Calculated properties

Task: estimate the r2SCAN+rVV10 result for SbF3 (antimony trifluoride) (space group Pnma).
Answer: mean Bader charge (Sb) 2.27 e and mean Bader charge (F) -0.76 e

Task: estimate the r2SCAN meta-GGA result for Sc2Ni4AlSi3 (space group P-4m2).
Answer: mean Bader charge (Sc) 1.64 e, mean Bader charge (Ni) -1.18 e, mean Bader charge (Al) 1.87 e and mean Bader charge (Si) -0.14 e

Q: What does r2SCAN+U give for BaSr2Mn2Si4O14 (space group C2)?
A: The mean Bader charge (Ba) is 1.66 e, the mean Bader charge (Sr) is 1.67 e, the mean Bader charge (Mn) is 1.85 e, the mean Bader charge (Si) is 3.31 e and the mean Bader charge (O) is -1.57 e.

Q: What does r2SCAN meta-GGA give for BaScOsO6 (space group P312)?
A: The mean Bader charge (Ba) is 1.71 e, the mean Bader charge (Sc) is 2.10 e, the mean Bader charge (Os) is 2.77 e and the mean Bader charge (O) is -1.10 e.

Task: estimate the r2SCAN meta-GGA result for A15 Nb3Rh.
Answer: mean Bader charge (Nb) 0.61 e and mean Bader charge (Rh) -1.82 e

Q: What does r2SCAN meta-GGA give for Y12Rh6In (space group Im-3)?
A: The mean Bader charge (Y) is 1.32 e, the mean Bader charge (Rh) is -2.02 e and the mean Bader charge (In) is -2.44 e.

Q: What does r2SCAN+U give for NiMn3Sn2(PO4)6 (space group P1)?
A: The mean Bader charge (Ni) is 1.46 e, the mean Bader charge (Mn) is 1.84 e, the mean Bader charge (Sn) is 2.67 e, the mean Bader charge (P) is 3.89 e and the mean Bader charge (O) is -1.49 e.

Task: estimate the r2SCAN+rVV10 result for MnSeS (space group C2/m).
Answer: mean Bader charge (Mn) 1.25 e, mean Bader charge (Se) -0.53 e and mean Bader charge (S) -0.72 e

Q: What does r2SCAN meta-GGA give for Cu2Au8Ge (space group Immm)?
A: The mean Bader charge (Cu) is 0.40 e, the mean Bader charge (Au) is -0.17 e and the mean Bader charge (Ge) is 0.53 e.

Q: What does r2SCAN meta-GGA give for PtGeTe (space group Pbca)?
A: The mean Bader charge (Pt) is -0.68 e, the mean Bader charge (Ge) is 0.64 e and the mean Bader charge (Te) is 0.04 e.

Task: estimate the r2SCAN+rVV10 result for K5AgBr6 (space group C2/m).
Answer: mean Bader charge (K) 0.83 e, mean Bader charge (Ag) 0.55 e and mean Bader charge (Br) -0.78 e

Q: What does r2SCAN meta-GGA give for MnZn3 (space group P63/mmc)?
A: The mean Bader charge (Mn) is 0.47 e and the mean Bader charge (Zn) is -0.16 e.

Task: estimate the r2SCAN meta-GGA result for MgAg3Ga7 (space group P3m1).
Answer: mean Bader charge (Mg) 1.56 e, mean Bader charge (Ag) -0.33 e and mean Bader charge (Ga) -0.08 e

Task: estimate the r2SCAN meta-GGA result for Ni4Cu (space group I4/m).
Answer: mean Bader charge (Ni) -0.01 e and mean Bader charge (Cu) 0.02 e

Q: What does r2SCAN+rVV10 give for AuPS4 (space group P-1)?
A: The mean Bader charge (Au) is 0.46 e, the mean Bader charge (P) is 1.58 e and the mean Bader charge (S) is -0.51 e.

Task: estimate the r2SCAN meta-GGA result for Ca2GdTaO6 (space group Pc).
Answer: mean Bader charge (Ca) 1.59 e, mean Bader charge (Gd) 2.15 e, mean Bader charge (Ta) 3.00 e and mean Bader charge (O) -1.39 e

Q: What does r2SCAN+rVV10 give for Na2Ga2Te3 (space group C2/m)?
A: The mean Bader charge (Na) is 0.85 e, the mean Bader charge (Ga) is 0.53 e and the mean Bader charge (Te) is -0.92 e.

Task: estimate the r2SCAN meta-GGA result for CaAu2Ga2 (space group P4/nmm).
Answer: mean Bader charge (Ca) 1.47 e, mean Bader charge (Au) -1.10 e and mean Bader charge (Ga) 0.37 e

Q: What does r2SCAN meta-GGA give for BaMg2Al2N4 (space group Cm)?
A: The mean Bader charge (Ba) is 1.36 e, the mean Bader charge (Mg) is 1.68 e, the mean Bader charge (Al) is 2.45 e and the mean Bader charge (N) is -2.40 e.

Q: What does r2SCAN+rVV10 give for Fr4KBr5 (space group I4/m)?
A: The mean Bader charge (Fr) is 0.84 e, the mean Bader charge (K) is 0.86 e and the mean Bader charge (Br) is -0.84 e.

Q: What does r2SCAN+rVV10 give for Hg(NH2)Cl (ammoniated mercury) (space group Pmma)?
A: The mean Bader charge (Hg) is 0.91 e, the mean Bader charge (N) is -1.10 e, the mean Bader charge (H) is 0.45 e and the mean Bader charge (Cl) is -0.71 e.

Q: What does r2SCAN meta-GGA give for 5M martensite Ni2MnGa?
A: The mean Bader charge (Ni) is -0.43 e, the mean Bader charge (Mn) is 0.65 e and the mean Bader charge (Ga) is 0.20 e.

Task: estimate the r2SCAN meta-GGA result for Ca2MnTcN4 (space group Pmmn).
Answer: mean Bader charge (Ca) 1.49 e, mean Bader charge (Mn) 1.28 e, mean Bader charge (Tc) 1.69 e and mean Bader charge (N) -1.48 e

Task: estimate the r2SCAN meta-GGA result for Sr2Ir2Cu (space group Immm).
Answer: mean Bader charge (Sr) 1.32 e, mean Bader charge (Ir) -1.20 e and mean Bader charge (Cu) -0.23 e

Q: What does r2SCAN meta-GGA give for CaAg6Sn2 (space group P4/mmm)?
A: The mean Bader charge (Ca) is 1.45 e, the mean Bader charge (Ag) is -0.13 e and the mean Bader charge (Sn) is -0.33 e.

Task: estimate the r2SCAN meta-GGA result for Y2MgIr4Ga3 (space group P-4m2).
Answer: mean Bader charge (Y) 1.86 e, mean Bader charge (Mg) 1.55 e, mean Bader charge (Ir) -1.58 e and mean Bader charge (Ga) 0.34 e

Q: What does r2SCAN+U give for ZnCoF4 (space group P21/c)?
A: The mean Bader charge (Zn) is 1.53 e, the mean Bader charge (Co) is 1.56 e and the mean Bader charge (F) is -0.77 e.

Task: estimate the r2SCAN meta-GGA result for La8Ga2Ti2O19 (space group Pm).
Answer: mean Bader charge (La) 2.16 e, mean Bader charge (Ga) 1.82 e, mean Bader charge (Ti) 2.26 e and mean Bader charge (O) -1.34 e

Task: estimate the r2SCAN meta-GGA result for PdAu2 (space group R-3m).
Answer: mean Bader charge (Pd) 0.04 e and mean Bader charge (Au) -0.02 e

Task: estimate the r2SCAN meta-GGA result for Al4C2SeS (space group I-4).
Answer: mean Bader charge (Al) 2.31 e, mean Bader charge (C) -2.96 e, mean Bader charge (Se) -1.63 e and mean Bader charge (S) -1.69 e

Task: estimate the r2SCAN meta-GGA result for UCuAs2 (space group P4/nmm).
Answer: mean Bader charge (U) 1.61 e, mean Bader charge (Cu) 0.09 e and mean Bader charge (As) -0.85 e

Task: estimate the r2SCAN+rVV10 result for Cs2LiAcBr6 (space group P21/c).
Answer: mean Bader charge (Cs) 0.86 e, mean Bader charge (Li) 0.91 e, mean Bader charge (Ac) 2.14 e and mean Bader charge (Br) -0.80 e